First-principles data

the (001) interface between twin-related β-Ga2O3 domains was studied in GGA-PBEsol (remark: not checked against measurements; the cut leaves faces that lie above the crystal's plain ones), where its W_sep (work of separation) equals 2.48 J/m2.

The reaction Zr(NMe2)4 → C8H23N4Zr* + H* (by C-H scission; Zr(NMe2)4 = tetrakis(dimethylamido)zirconium) on W (110), bare (cell footprint 1.13 nm²) was studied in r2SCAN+rVV10 (remark: not checked against measurements), where its annealed-surface reaction energy, separated reactants to adsorbed products equals -5.18 eV.

heavily Se-doped GaN (P6₃mc) at a doping level of 9.2×10²⁰ cm⁻³ (2.08% of N replaced) (neutral dopants in a periodic supercell, undoped r2SCAN lattice parameters, without SOC) was studied in HSE06 on r2SCAN geometries (remark: this method missed its lab check), where its calculated shift in bandgap energy from the undoped to the doped crystal (host-like band edges) equals -0.094 eV.

The reaction OH* + PhPO3H2 → C6H6O3P* + H2O (PhPO3H2 = phenylphosphonic acid) on amorphous Al2O3 with 7.2 OH per nm² (1.11 nm² cell) was studied in rev-vdW-DF2//r2SCAN+rVV10 (remark: r2SCAN+rVV10 missed its lab check on barriers; one patch of a glass that a learned potential made; the slab has a lower form), where its ETS − E(separated reactants) equals -1.88 eV.